Relaxed structures from a DFT study of these cases:
- an O vacancy with 2 Al in place of 2 Hf beside it near the interface of monoclinic HfO2(001) on amorphous SiO2
- an O vacancy near the interface of monoclinic HfO2(001) on amorphous SiO2

They can include metastable forms and reference structures, such as a clean host or a free molecule. Learned potentials proposed many of the starting structures, and made any amorphous part.

A periodic cell (Al2Hf48O177Si39, charge -1, net moment 1 μB), relaxed in r2SCAN:
266
Lattice="11.4649 0 0 0.1224 11.5557 0 0 0 26.6217" pbc="T T T"
O 10.494 1.864 0.131
O 0.527 4.11 0.081
O 2.886 8.67 0.124
O 7.94 8.853 0.13
O 3.46 11.352 0.11
O 1.169 6.763 0.223
O 6.179 4.192 0.316
O 2.79 2.33 0.528
O 9.641 5.34 0.536
O 0.594 9.345 0.539
O 7.464 0.286 0.636
Hf 5.692 11.437 0.709
O 5.452 7.048 0.805
Hf 3.54 6.81 1.011
Hf 10.002 9.049 1.006
Hf 0.786 2.266 1.251
Hf 7.775 4.524 1.274
Hf 9.131 0.818 1.435
Hf 4.748 3.222 1.395
Hf 0.142 5.619 1.611
Hf 2.423 10.132 1.586
Hf 6.832 8.02 1.714
O 1.208 0.348 1.794
O 8.327 2.721 1.834
O 3.633 4.918 1.773
O 5.88 9.772 1.919
O 10.643 7.389 2.023
O 5.49 1.479 2.365
O 10.146 10.723 2.421
O 7.764 6.203 2.489
O 0.932 3.81 2.566
O 3.314 8.395 2.603
O 10.828 1.784 2.757
O 6.312 4.057 2.84
O 1.714 6.313 2.824
O 8.629 8.708 2.752
O 3.878 11.004 2.802
O 10.341 5.155 3.248
O 8.155 0.594 3.312
O 3.575 2.891 3.253
O 1.267 9.774 3.3
O 5.915 7.625 3.535
Hf 0.231 0.044 3.684
Hf 7.164 2.339 3.721
Hf 2.648 4.655 3.726
Hf 9.514 7.014 3.747
Hf 4.866 9.396 3.788
Hf 3.995 1.093 4.061
Hf 8.688 10.341 4.139
Hf 10.883 3.393 4.185
Hf 6.343 5.724 4.21
Hf 1.803 7.97 4.17
O 1.96 0.83 4.42
O 8.878 3.072 4.529
O 4.347 5.438 4.494
O 6.68 10.068 4.499
O 11.254 7.595 4.586
O 5.895 1.352 5.061
O 1.34 3.676 5.115
O 8.25 5.972 5.139
O 10.571 10.598 5.067
O 3.684 8.289 5.194
O 11.172 1.516 5.34
O 6.622 3.819 5.394
O 2.093 6.122 5.43
O 8.981 8.43 5.406
O 4.404 10.769 5.379
O 3.625 2.077 5.929
O 1.397 9.011 5.949
O 10.528 4.428 5.976
O 8.303 11.346 5.967
O 5.992 6.621 6.094
Hf 1.617 1.786 6.308
Hf 8.502 4.105 6.377
Hf 3.958 6.391 6.42
Hf 10.882 8.659 6.378
Hf 6.303 11.009 6.35
Hf 9.925 0.487 6.742
Hf 5.35 2.782 6.759
Hf 0.802 5.108 6.82
Hf 7.732 7.39 6.843
Hf 3.155 9.685 6.787
O 2.177 11.483 7.046
O 4.376 4.554 7.148
O 6.764 9.179 7.15
O 9.013 2.301 7.175
O 11.354 6.905 7.264
O 6.247 1.089 7.707
O 1.685 3.397 7.719
O 10.91 10.331 7.656
O 8.619 5.699 7.792
O 4.067 7.99 7.805
O 0.13 1.35 7.919
O 7.048 3.684 7.97
O 4.816 10.558 7.974
O 2.479 5.961 8.053
O 9.4 8.245 8.074
O 2.058 9.329 8.533
O 8.912 0.175 8.581
O 4.311 2.461 8.581
O 11.203 4.759 8.644
O 6.728 7.095 8.728
Hf 1.12 11.155 8.858
Hf 7.947 1.97 8.982
Hf 3.325 4.225 8.997
Hf 5.725 8.856 9.002
Hf 10.265 6.552 9.12
Hf 4.758 0.635 9.37
Hf 0.125 2.918 9.408
Hf 9.456 9.908 9.384
Hf 7.129 5.219 9.474
Hf 2.538 7.585 9.494
O 2.728 0.296 9.695
O 5.085 4.985 9.835
O 7.487 9.603 9.78
O 9.577 2.705 9.947
O 0.579 7.125 9.967
O 11.369 10.065 10.198
O 6.699 0.819 10.309
O 2.014 3.15 10.312
O 0.363 0.953 10.446
O 8.995 5.392 10.425
O 4.475 7.755 10.433
O 7.126 3.352 10.467
O 2.837 5.591 10.647
O 5.195 10.246 10.555
O 9.768 7.913 10.786
O 4.41 1.612 11.136
O 2.177 8.822 11.152
O 9.21 11.054 11.206
O 11.279 3.903 11.284
Hf 2.235 1.194 11.529
Al 9.457 3.874 11.48
O 6.732 6.155 11.519
Al 10.965 11.312 11.547
Hf 4.741 5.94 11.626
Hf 7.242 10.498 11.668
Hf 6.276 2.189 11.825
Hf 0.198 8.229 11.783
Hf 3.913 9.49 11.963
Hf 1.582 4.569 12.059
Hf 8.469 6.983 12.37
O 7.687 8.792 12.417
O 3.011 11.158 12.376
O 8.455 2.701 12.564
O 5.166 3.81 12.595
O 1.513 6.812 12.587
O 11.168 9.947 12.7
O 0.437 0.576 12.835
O 2.601 2.855 12.821
O 9.381 4.977 12.946
O 7.262 0.662 12.999
O 4.04 7.702 13.037
O 5.556 10.492 13.074
O 3.361 5.356 13.252
O 10.532 7.09 13.253
Si 4.057 3.038 13.545
Si 2.771 6.832 13.612
Si 8.496 1.534 13.718
O 4.825 1.552 13.665
O 0.49 4.75 13.681
Si 10.577 5.538 13.909
Si 0.572 10.897 13.983
O 1.571 9.463 14.052
Si 5.201 11.554 14.249
O 8.011 6.836 14.342
O 3.825 3.479 15.045
O 10.7 10.787 14.978
O 3.96 10.864 14.98
O 1.404 0.18 15.132
O 2.341 7.238 15.123
O 8 1.95 15.247
O 6.122 0.224 15.454
O 10.338 5.301 15.507
Si 1.565 8.636 15.457
O 8.896 8.957 15.661
Si 8.117 7.531 15.774
O 11.486 8.445 15.883
Si 10.33 9.599 15.991
Si 2.718 11.081 15.976
Si 6.797 1.447 16.252
O 6.647 7.79 16.385
Si 4.457 3.6 16.507
O 2.311 9.591 16.539
O 5.825 2.722 16.556
O 4.659 5.181 16.768
O 8.842 6.682 16.985
Si 10.135 5.722 17.051
O 3.109 0.437 17.202
O 3.326 3.06 17.523
O 10.321 10.177 17.494
O 11.435 6.512 17.618
O 4.443 7.749 17.62
O 7.191 0.805 17.696
Si 5.965 8.337 17.725
O 6.225 9.925 17.779
Si 4.072 6.188 17.899
O 2.491 6.01 18.07
Si 2.888 1.671 18.207
O 9.947 4.519 18.172
O 1.341 1.699 18.649
Si 6.992 11.063 18.645
Si 1.076 6.307 18.766
Si 10.027 10.487 19.033
O 6.526 7.753 19.151
O 4.834 5.733 19.256
O 8.42 10.583 19.26
O 10.651 0.301 19.434
O 3.868 1.518 19.467
Si 10.624 4.29 19.658
O 0.585 5.066 19.683
O 1.22 7.625 19.674
Si 0.279 1.409 19.834
O 5.959 11.351 19.86
Si 6.028 6.492 20.029
O 10.671 9.324 19.97
O 10.892 2.755 20.05
O 7.276 5.51 20.276
O 1.763 10.056 20.442
Si 0.658 8.857 20.523
Si 4.743 0.748 20.566
O 9.695 4.861 20.859
O 1.126 0.947 21.159
O 5.661 1.809 21.36
Si 8.233 5.035 21.489
O 5.399 6.885 21.484
Si 2.155 11.196 21.543
O 3.756 11.521 21.492
O 5.123 4.262 21.978
O 7.636 3.611 22.058
O 0.514 8.448 22.09
Si 6.128 3.029 22.286
Si 4.986 5.765 22.577
O 8.249 6.198 22.647
O 1.704 10.594 23.003
O 3.513 5.911 23.164
Si 0.736 9.329 23.427
O 5.987 2.445 23.803
O 5.986 5.867 23.848
Si 7.39 6.625 23.973
O 10.774 9.827 23.976
O 7.119 8.189 24.26
O 10.129 0.719 24.353
O 11.226 3.009 24.445
O 1.724 4.67 24.399
O 8.28 10.431 24.522
O 3.503 1.458 24.599
Si 3.222 5.203 24.603
O 1.345 8.428 24.622
O 10.734 5.539 24.774
Si 9.808 10.784 24.828
Si 4.797 2.442 24.881
O 4.168 3.92 24.927
Si 0.335 4.38 25.093
Si 11.089 1.632 25.234
O 8.165 6.044 25.275
Si 7.274 9.427 25.317
O 1.124 1.088 25.694
O 5.944 10.215 25.741
O 3.451 6.226 25.771
Si 9.693 6.25 25.783
Si 2.758 1.119 26.001
O 10.141 7.761 26.018
Si 1.386 8.249 26.223
O 5.234 1.858 26.351
O 9.978 10.789 26.444

A periodic cell (Al2Hf48O177Si39, charge -2), relaxed in r2SCAN:
266
Lattice="11.4649 0 0 0.1224 11.5557 0 0 0 26.6217" pbc="T T T"
O 10.53 1.847 0.125
O 0.552 4.105 0.082
O 2.912 8.67 0.113
O 7.968 8.843 0.119
O 3.5 11.354 0.111
O 1.197 6.763 0.216
O 6.226 4.199 0.332
O 2.825 2.334 0.528
O 9.669 5.338 0.522
O 0.625 9.346 0.537
O 7.499 0.278 0.637
Hf 5.725 11.434 0.724
O 5.475 7.061 0.796
Hf 3.567 6.814 1.017
Hf 10.031 9.047 1.003
Hf 0.82 2.267 1.252
Hf 7.823 4.521 1.291
Hf 9.165 0.815 1.438
Hf 4.793 3.222 1.408
Hf 0.179 5.62 1.612
Hf 2.461 10.133 1.586
Hf 6.864 8.015 1.713
O 1.249 0.352 1.789
O 8.37 2.715 1.835
O 3.683 4.924 1.776
O 5.924 9.771 1.921
O 10.675 7.387 2.01
O 5.53 1.477 2.368
O 10.185 10.723 2.413
O 7.799 6.207 2.485
O 0.974 3.811 2.564
O 3.353 8.4 2.599
O 8.665 8.71 2.742
O 10.866 1.786 2.752
O 1.758 6.317 2.813
O 3.923 11.007 2.797
O 6.36 4.051 2.863
O 3.618 2.896 3.25
O 10.377 5.158 3.236
O 8.197 0.598 3.313
O 1.309 9.783 3.294
O 5.949 7.623 3.532
Hf 0.275 0.053 3.686
Hf 7.218 2.342 3.743
Hf 2.695 4.662 3.729
Hf 9.554 7.022 3.746
Hf 4.911 9.405 3.797
Hf 4.045 1.099 4.067
Hf 8.726 10.341 4.144
Hf 10.926 3.4 4.188
Hf 6.387 5.729 4.225
Hf 1.85 7.98 4.177
O 2.006 0.84 4.414
O 8.922 3.087 4.528
O 4.394 5.426 4.507
O 6.721 10.077 4.496
O 11.298 7.612 4.567
O 5.941 1.364 5.061
O 1.386 3.691 5.112
O 8.294 5.986 5.127
O 10.618 10.608 5.062
O 3.733 8.303 5.194
O 11.22 1.529 5.33
O 6.683 3.833 5.446
O 2.147 6.141 5.422
O 9.022 8.444 5.386
O 4.451 10.787 5.378
O 3.676 2.101 5.924
O 1.446 9.031 5.939
O 10.571 4.447 5.958
O 8.35 11.345 5.965
O 6.033 6.637 6.09
Hf 1.666 1.793 6.308
Hf 8.556 4.114 6.408
Hf 4.003 6.405 6.435
Hf 10.925 8.692 6.365
Hf 6.345 11.023 6.37
Hf 9.965 0.503 6.75
Hf 5.396 2.784 6.789
Hf 0.851 5.124 6.816
Hf 7.775 7.405 6.839
Hf 3.206 9.701 6.802
O 2.228 11.498 7.038
O 6.799 9.185 7.138
O 9.041 2.31 7.161
O 4.458 4.583 7.181
O 11.421 6.936 7.228
O 6.298 1.099 7.702
O 1.745 3.411 7.717
O 10.96 10.345 7.658
O 8.648 5.712 7.763
O 4.114 8.001 7.806
O 0.185 1.369 7.899
O 9.447 8.264 8.034
O 4.862 10.572 7.981
O 7.092 3.668 8.097
O 2.531 5.968 8.058
O 2.106 9.351 8.534
O 8.972 0.201 8.571
O 4.342 2.475 8.576
O 11.241 4.788 8.587
O 6.777 7.109 8.735
Hf 1.165 11.184 8.87
Hf 8.026 1.968 9.037
Hf 3.391 4.247 9.021
Hf 5.784 8.895 9.026
Hf 10.339 6.611 9.08
Hf 4.803 0.672 9.42
Hf 0.236 2.953 9.385
Hf 9.511 9.913 9.407
Hf 7.163 5.263 9.516
Hf 2.601 7.616 9.51
O 2.766 0.302 9.686
O 7.53 9.679 9.743
O 9.711 2.7 9.882
O 5.164 4.902 9.904
O 0.628 7.159 9.954
O 11.445 10.111 10.219
O 6.723 0.951 10.305
O 2.08 3.197 10.324
O 0.417 1.008 10.445
O 9.059 5.543 10.357
O 4.533 7.799 10.433
O 5.258 10.299 10.567
O 2.902 5.641 10.665
O 9.813 8.023 10.724
O 7.563 3.438 10.752
O 4.389 1.624 11.151
O 11.304 4.06 11.163
O 2.226 8.816 11.168
O 9.266 11.091 11.153
Al 9.449 3.966 11.263
Hf 2.296 1.184 11.546
O 6.739 6.181 11.511
Al 10.992 11.369 11.57
Hf 4.744 5.89 11.703
Hf 7.294 10.631 11.682
Hf 0.219 8.271 11.767
Hf 6.319 2.312 11.984
Hf 3.996 9.485 11.969
Hf 1.575 4.594 12.061
Hf 8.45 7.053 12.342
O 7.715 8.856 12.371
O 3.051 11.12 12.362
O 4.958 3.86 12.518
O 1.48 6.847 12.62
O 11.146 9.958 12.714
O 0.516 0.55 12.83
O 9.305 4.82 12.845
O 7.379 0.745 12.887
O 2.51 2.85 12.863
O 4.051 7.681 13.044
O 10.458 6.979 13.147
O 5.6 10.518 13.099
O 3.293 5.373 13.308
O 7.27 3.071 13.527
Si 3.978 3.032 13.557
O 0.44 4.704 13.644
Si 2.748 6.861 13.632
O 4.725 1.542 13.659
Si 10.481 5.415 13.814
Si 8.474 1.95 13.855
Si 0.582 10.912 14.001
O 1.56 9.472 14.069
Si 5.066 0.019 14.263
O 7.979 6.839 14.293
O 3.969 10.82 14.985
O 10.725 10.801 15.009
O 1.426 0.195 15.143
O 3.814 3.478 15.065
O 2.34 7.266 15.149
O 10.224 5.215 15.421
O 6.091 0.278 15.465
O 8.188 1.739 15.54
Si 1.545 8.651 15.475
O 8.887 8.953 15.584
Si 8.107 7.532 15.725
O 11.465 8.443 15.886
Si 10.305 9.598 15.974
Si 2.732 11.076 15.978
Si 6.825 1.43 16.326
O 6.647 7.798 16.364
Si 4.49 3.587 16.509
O 5.858 2.737 16.576
O 2.285 9.604 16.563
O 4.67 5.176 16.772
O 8.85 6.685 16.928
Si 10.1 5.665 16.962
O 3.142 0.431 17.2
O 3.364 3.055 17.548
O 11.445 6.411 17.491
O 10.231 10.103 17.503
O 4.44 7.728 17.619
Si 5.963 8.308 17.715
O 7.041 0.795 17.821
O 6.194 9.893 17.82
Si 4.062 6.169 17.892
O 9.898 4.5 18.125
O 2.482 6.004 18.059
Si 2.911 1.66 18.205
O 1.357 1.685 18.634
Si 1.037 6.281 18.692
Si 6.93 11.026 18.716
Si 9.977 10.472 19.032
O 6.538 7.697 19.127
O 4.798 5.717 19.268
O 8.38 10.571 19.308
O 10.633 0.289 19.364
O 3.867 1.48 19.483
Si 10.591 4.269 19.598
O 0.547 5.052 19.627
O 1.119 7.616 19.592
Si 0.26 1.389 19.783
O 10.871 2.736 19.994
Si 6.017 6.457 20.015
O 10.632 9.343 20.007
O 5.906 11.249 19.96
O 7.25 5.457 20.261
O 1.747 10.018 20.43
Si 0.623 8.833 20.501
Si 4.714 0.711 20.602
O 9.681 4.834 20.82
O 1.074 0.913 21.127
O 5.641 1.78 21.381
Si 8.227 5.005 21.464
O 5.414 6.867 21.479
Si 2.109 11.174 21.527
O 3.704 11.517 21.525
O 7.645 3.579 22.046
O 5.137 4.245 21.995
O 0.518 8.4 22.071
Si 6.137 3.004 22.287
Si 5.006 5.754 22.581
O 8.252 6.179 22.613
O 1.655 10.576 22.987
O 3.534 5.903 23.171
Si 0.718 9.292 23.408
O 6.023 2.433 23.811
O 6.009 5.873 23.848
Si 7.418 6.625 23.952
O 10.747 9.777 23.95
O 7.155 8.191 24.244
O 10.185 0.692 24.34
O 11.249 2.997 24.448
O 1.761 4.638 24.406
O 8.287 10.447 24.523
O 3.542 1.459 24.605
Si 3.253 5.193 24.612
O 1.349 8.42 24.614
O 10.776 5.535 24.767
Si 9.826 10.767 24.817
Si 4.836 2.44 24.893
O 4.214 3.921 24.934
Si 0.364 4.367 25.093
Si 11.127 1.614 25.231
O 8.21 6.044 25.242
Si 7.295 9.424 25.314
O 1.165 1.083 25.688
O 5.966 10.207 25.748
O 3.473 6.22 25.777
Si 9.729 6.249 25.771
Si 2.795 1.121 26.006
O 10.175 7.758 26.011
Si 1.41 8.249 26.218
O 5.275 1.863 26.361
O 10.008 10.774 26.429

A periodic cell (Al2Hf48O177Si39), relaxed in r2SCAN:
266
Lattice="11.4649 0 0 0.1224 11.5557 0 0 0 26.6217" pbc="T T T"
O 10.535 1.836 0.12
O 0.557 4.093 0.073
O 2.919 8.66 0.101
O 7.977 8.836 0.112
O 3.505 11.346 0.108
O 1.213 6.75 0.221
O 6.232 4.187 0.334
O 2.838 2.325 0.527
O 9.675 5.326 0.516
O 0.634 9.335 0.53
O 7.504 0.274 0.636
Hf 5.733 11.422 0.708
O 5.494 7.05 0.782
Hf 3.585 6.806 0.991
Hf 10.042 9.035 0.99
Hf 0.83 2.259 1.236
Hf 7.834 4.511 1.283
Hf 9.175 0.803 1.425
Hf 4.797 3.212 1.399
Hf 0.186 5.608 1.596
Hf 2.47 10.123 1.568
Hf 6.878 8.007 1.696
O 1.257 0.341 1.788
O 8.379 2.705 1.842
O 3.694 4.92 1.777
O 5.937 9.762 1.922
O 10.688 7.376 2.012
O 5.542 1.474 2.379
O 10.195 10.716 2.418
O 7.811 6.198 2.483
O 0.983 3.804 2.556
O 3.364 8.392 2.589
O 8.676 8.702 2.739
O 10.879 1.777 2.75
O 1.758 6.308 2.818
O 3.931 10.998 2.793
O 6.373 4.046 2.867
O 3.619 2.884 3.245
O 10.378 5.143 3.23
O 8.204 0.584 3.31
O 1.317 9.77 3.287
O 5.959 7.612 3.525
Hf 0.288 0.039 3.668
Hf 7.229 2.328 3.728
Hf 2.706 4.655 3.71
Hf 9.568 7.01 3.729
Hf 4.924 9.393 3.777
Hf 4.058 1.09 4.049
Hf 8.742 10.332 4.126
Hf 10.935 3.39 4.166
Hf 6.4 5.723 4.206
Hf 1.861 7.97 4.152
O 2.02 0.824 4.419
O 8.933 3.069 4.538
O 4.406 5.419 4.508
O 6.737 10.064 4.501
O 11.31 7.603 4.57
O 5.954 1.353 5.073
O 1.391 3.68 5.108
O 8.302 5.976 5.13
O 10.63 10.595 5.066
O 3.741 8.289 5.186
O 11.231 1.516 5.335
O 2.155 6.13 5.42
O 9.033 8.435 5.386
O 4.465 10.772 5.376
O 6.694 3.825 5.452
O 3.689 2.1 5.917
O 10.578 4.45 5.946
O 1.461 9.033 5.934
O 8.367 11.348 5.964
O 6.046 6.638 6.089
Hf 1.683 1.789 6.286
Hf 10.944 8.689 6.342
Hf 6.367 11.02 6.344
Hf 8.572 4.109 6.388
Hf 4.018 6.398 6.408
Hf 9.987 0.491 6.73
Hf 5.407 2.776 6.768
Hf 0.856 5.116 6.783
Hf 7.788 7.405 6.811
Hf 3.219 9.694 6.773
O 6.824 9.19 7.148
O 2.26 11.502 7.056
O 9.069 2.306 7.178
O 4.466 4.571 7.172
O 11.435 6.932 7.23
O 6.321 1.093 7.728
O 1.751 3.415 7.714
O 10.982 10.344 7.663
O 8.653 5.715 7.772
O 4.131 8.003 7.798
O 0.206 1.361 7.91
O 9.463 8.264 8.034
O 4.88 10.573 7.98
O 7.114 3.66 8.106
O 2.545 5.969 8.051
O 2.124 9.347 8.53
O 8.985 0.188 8.578
O 4.345 2.457 8.565
O 11.226 4.769 8.565
O 6.789 7.123 8.733
Hf 1.2 11.179 8.858
Hf 8.054 1.95 9.005
Hf 3.403 4.24 8.992
Hf 10.352 6.601 9.05
Hf 5.798 8.899 9.002
Hf 4.832 0.655 9.38
Hf 0.26 2.948 9.355
Hf 9.551 9.898 9.38
Hf 7.167 5.282 9.474
Hf 2.616 7.604 9.459
O 2.81 0.27 9.731
O 7.557 9.687 9.765
O 9.717 2.685 9.913
O 5.173 4.925 9.869
O 0.643 7.143 9.945
O 11.475 10.08 10.21
O 2.091 3.182 10.313
O 6.756 0.94 10.357
O 9.05 5.571 10.386
O 4.531 7.803 10.416
O 0.463 0.985 10.464
O 5.279 10.29 10.575
O 2.906 5.65 10.652
O 9.819 8.03 10.722
O 7.544 3.462 10.772
O 4.44 1.673 11.108
O 11.324 4.114 11.111
Al 9.485 4 11.19
O 2.234 8.822 11.165
O 9.317 11.072 11.178
Hf 2.329 1.199 11.546
O 6.739 6.199 11.488
Hf 7.354 10.615 11.643
Al 11.063 11.291 11.559
Hf 4.744 5.945 11.652
Hf 0.226 8.213 11.742
Hf 6.269 2.377 11.873
Hf 3.964 9.484 11.932
Hf 1.566 4.619 12.027
Hf 8.431 7.063 12.304
O 4.956 3.908 12.431
O 7.711 8.866 12.38
O 3.128 11.164 12.446
O 1.491 6.839 12.664
O 11.223 9.894 12.731
O 2.505 2.9 12.836
O 0.507 0.532 12.851
O 7.655 0.817 12.938
O 9.335 4.469 12.89
O 10.406 6.776 13.046
O 4.057 7.698 13.031
O 5.693 10.675 13.086
O 3.332 5.363 13.321
Si 3.955 3.172 13.525
O 4.634 1.617 13.567
O 0.469 4.632 13.643
O 6.953 3.027 13.718
Si 2.78 6.855 13.656
Si 10.46 5.244 13.79
Si 0.651 10.886 14.021
O 1.657 9.481 14.107
Si 4.995 0.145 14.171
O 7.959 6.79 14.242
Si 7.531 1.683 14.294
O 10.79 10.79 15.033
O 1.523 0.194 15.132
O 3.88 3.469 15.076
O 6.283 0.71 15.179
O 2.41 7.269 15.177
O 4.161 10.954 15.181
O 10.191 5.101 15.398
Si 1.638 8.665 15.517
O 8.986 8.867 15.478
Si 8.127 7.492 15.674
O 8.181 1.882 15.79
O 0.1 8.473 15.954
Si 10.347 9.565 15.981
Si 2.792 11.119 16.048
O 6.686 7.843 16.324
Si 6.77 1.577 16.598
Si 4.4 3.661 16.567
O 2.398 9.625 16.586
O 5.792 2.826 16.788
O 4.601 5.24 16.757
Si 10.073 5.589 16.934
O 8.83 6.62 16.871
O 3.124 0.484 17.282
O 11.413 6.351 17.443
O 10.108 10.064 17.495
O 3.259 3.111 17.561
O 4.451 7.762 17.59
Si 5.985 8.294 17.691
O 6.19 9.888 17.815
O 6.905 0.756 17.932
Si 4.025 6.229 17.904
O 9.857 4.445 18.109
O 2.449 6.071 18.055
Si 2.867 1.718 18.278
O 1.32 1.711 18.699
Si 0.983 6.265 18.674
Si 6.858 10.951 18.827
Si 9.93 10.456 19.038
O 6.553 7.679 19.098
O 10.59 0.282 19.299
O 4.776 5.744 19.253
O 8.334 10.573 19.362
O 3.88 1.559 19.512
Si 10.557 4.246 19.59
O 0.528 5.003 19.579
O 1.015 7.597 19.575
Si 0.19 1.376 19.808
O 10.79 2.713 20.013
Si 6.016 6.451 20.008
O 10.584 9.345 20.016
O 5.798 11.185 20.015
O 7.235 5.434 20.24
O 1.701 9.995 20.436
Si 0.57 8.813 20.511
Si 4.66 0.726 20.646
O 9.671 4.862 20.796
O 0.968 0.871 21.154
O 5.65 1.75 21.401
Si 8.217 5.001 21.452
O 5.418 6.861 21.468
Si 2.039 11.153 21.542
O 3.619 11.554 21.529
O 7.656 3.564 22.025
O 5.152 4.234 21.984
O 0.473 8.372 22.074
Si 6.15 2.994 22.291
Si 5.01 5.744 22.573
O 8.238 6.175 22.596
O 1.616 10.544 22.998
O 3.535 5.881 23.154
Si 0.686 9.255 23.417
O 6.041 2.433 23.817
O 6.005 5.87 23.843
Si 7.417 6.619 23.945
O 10.72 9.738 23.969
O 7.162 8.187 24.235
O 10.202 0.67 24.333
O 11.248 2.986 24.438
O 1.768 4.619 24.399
O 8.277 10.457 24.529
O 3.558 1.448 24.601
Si 3.258 5.176 24.598
O 1.339 8.384 24.609
O 10.785 5.527 24.76
Si 9.82 10.758 24.819
Si 4.849 2.432 24.891
O 4.223 3.91 24.936
Si 0.369 4.353 25.081
Si 11.133 1.604 25.222
O 8.215 6.037 25.23
Si 7.296 9.416 25.306
O 1.174 1.087 25.692
O 3.48 6.21 25.76
Si 9.733 6.235 25.761
O 5.964 10.19 25.751
Si 2.807 1.114 26
O 10.185 7.741 26.017
Si 1.416 8.233 26.212
O 5.283 1.851 26.362
O 10.006 10.77 26.434
